First-principles data

Compound; Space group; System; Functional; Mean atomic volume [Å^3/atom]
cubic ordered Cs0.25K0.75Cl; Pm-3m; under biaxial strain of +1.6% in the (001) plane; DFT (r2SCAN); 36
trigonal ZrTe2; P-3m1; -; PBE+D3(BJ); 28
Tl3VSe4; I-43m; -4.5% biaxial strain in the (001) plane; PET-MAD-S 1.6 (machine-learned potential); 28
trigonal Cu2Al3; P-3m1; -; DFT-PBEsol; 15
monoclinic Y2CoTiO6; P21/c; -; PBE+U; 12
hexagonal ZnAl2GeO6; P-6m2; under 4.5 GPa pressure; DFT (LDA); 10
monoclinic ordered Mg0.875Zn0.125O; P2/m; -; PBE+D3(BJ); 10
tetragonal ordered Hf0.5Zr0.5N; P4mm; under biaxial strain of +2% in the (001) plane; PET-MAD-S 1.6 (machine-learned potential); 12